tetragonal iridium oxide (IrO₂) (space group P4₂/mnm), Cr impurity, Δμ_i ≤ 0 and vacancy E_f ≥ 0 as the only bounds on the rich limits, no limits from other compounds / PBEsol on r2SCAN geometries (remark: not checked against measurements) / equilibrium activation energy of diffusion as an interstitial, from its most stable site (Ir-rich) 4.95 eV / equilibrium activation energy of diffusion as an interstitial, from its most stable site (O-rich) 7.60 eV
decomposition of SiH₃N(CH₃)₂* to SiH₂N(CH₃)₂* + H* over Co/Si-terminated CoSi(100) in the presence of coadsorbed PF₃ (4.3 nm⁻²), slab cell with a surface area of 1.17 nm² / optB88-vdW//rev-vdW-DF2 (remark: the same calculation in rev-vdW-DF2 missed its lab check on clean surfaces' barriers; an adsorbed state may be short-lived) / activation barrier from the adsorbed reactant 0.27 eV
amorphous InGaZnO_x (In/Ga/Zn molar ratio 2/1/1), O atom (bonded to 3 In and 1 Ga; 3.31 Å from the defect) at an O vacancy with one H 2.1 Å away (charge -1; as H on metal; the missing O was bonded to 2 Ga and 1 Zn; the metals nearest to the vacant site are Ga at 1.6 Å, Zn at 1.9 Å, Ga at 1.9 Å, Ga at 2.7 Å and Zn at 3.4 Å) / r²SCAN (remark: such values missed their lab check; a learned potential made the glass; it may ionize in a larger cell; metals trap two of the electrons, and in HSE06 such forms are almost never as stable as charge +1) / quadrupole coupling C_Q of ¹⁷O -1.24 MHz / field-gradient asymmetry η 0.46
precursor complex in the gas-phase ligand metathesis of SiHCl₂CH₃ with Al(CH₃)₃ giving SiCl₂(CH₃)₂ and AlH(CH₃)₂, S = 0 / ωB97X-D3(BJ) / Si-H distance (bond that the reaction breaks) 1.47 Å / Si-H Mayer bond order (bond that the reaction breaks) 0.94 / Al-C distance (bond that the reaction breaks) 1.97 Å / Al-C Mayer bond order (bond that the reaction breaks) 1.02 / Si-C distance (bond that the reaction forms) 3.60 Å / Si-C Mayer bond order (bond that the reaction forms) 0.02
zircon-type HfSiO₄, La–P defect pair (La_Hf–P_Si), charge -1, spin 1/2, about C1 symmetry, nucleus: O with 1 P at 1.61 Å and 2 Hf at 2.18 to 2.30 Å, 1.61 Å from the atom with the most spin / DD-PBE0 on HSE06 geometries (remark: this charge is never the stable one) / isotropic ¹⁷O hyperfine coupling a -35.8 MHz / axial ¹⁷O hyperfine coupling b (A∥ = a + 2b) -6.77 MHz / quadrupole coupling eQVzz/h of ¹⁷O -5.80 MHz / net spin on the atom (in its Voronoi cell) 0.044 electrons
Cl diffusing outward at the Ti(0001) surface, 1.9 × 10¹⁴ Cl atoms/cm², migration from the most favorable site 2.15–4.3 Å deep to the most favorable one no deeper than 2.15 Å / rev-vdW-DF2 (remark: not checked against measurements; magnetic, but relaxed without spin; a whole plane shifted sideways, so it may depend on the slab's size; not the effective barrier, as the route passes a lower minimum that would trap the atom) / energy of the saddle point relative to the starting site (without zero-point energy) 1.61 eV
ZrN (space group Fm-3m), in compression along [100], other stresses relaxed / r²SCAN (remark: past the first instability in r2SCAN) / true compressive stress (at 14% compressive strain) 161.3 GPa / true compressive stress (at 16% compressive strain) 204.9 GPa / true compressive stress (at 18% compressive strain) 254.3 GPa / true compressive stress (at 20% compressive strain) 307.4 GPa / true compressive stress (at 22% compressive strain) 353.9 GPa / true compressive stress (at 23% compressive strain) 358.5 GPa
the gas-phase protolysis SiH(N(CH3)2)3 + HCl → SiHCl(N(CH3)2)2 + HN(CH3)2 / PBE0-D3(BJ)//ωB97X-D3(BJ) (remark: the same calculation in ωB97M-V missed its lab check on activation energies) / activation enthalpy at 298 K (from separated reactants, singlet path) -2.1 kJ/mol
amorphous HfO₂ with a surface OH density of 6.7 nm⁻², N atom (in C6H17HfN2O; bonded to 2 C and Hf; one of 2 alike) of the adsorbed product of the step O-Hf(NEtMe)3* + H2O → O-Hf(NEtMe)2(OH)* + HNEtMe (earlier: Hf(NEtMe)4 binds at O-H and loses NEtMe as HNEtMe), surface coverage 0.84 nm⁻² / HSE06 ΔSCF on r2SCAN+rVV10 geometries (remark: not checked against measurements; one small patch, and a learned potential made the glass; the product may have lower forms) / core-level N 1s binding-energy shift (relative to N bonded to 2 C and Hf in gaseous Hf(NEtMe)4) -1.07 eV
a-Ga-Zn-O (cation ratio Ga:Zn = 5:1), O atom (bonded to 3 Ga at 1.86 to 1.90 Å), melt-quench model no. 6, without defects / r2SCAN with semicore states (remark: such values missed their lab check; a learned potential made the glass) / quadrupole coupling C_Q of ¹⁷O 5.74 MHz
diffusion of the pair of substitutional Ti and a vacancy on Si sites in bulk MnP-type NiSi / PBEsol (remark: not checked against measurements) / migration barrier 1.19 eV
H_i in amorphous InGaZnO₄ with a low mass density of 5.24 g/cm³ / HSE06 (remark: a learned potential made the glass; not checked against measurements; in r2SCAN it would probably ionise first at some sites) / standard deviation over sites of the lowest single-hop barrier (charge -1, H moves among the metals) 0.25 eV